Bi25GaO39 (P1), Si on Ga's site, in the growth that favours it most | r2SCAN with HSE06 band edges | defect formation energy E^f for a mid-gap Fermi level -0.29 eV
2H-tungsten diselenide (P63/mmc, no. 194), complex formed by O at the Se position and Re at the W position | HSE06 | ε(0/+) − E_v 0.93 eV | E_c − ε(0/+) 0.52 eV | ε(−/0) − E_v 1.43 eV | E_c − ε(−/0) 0.01 eV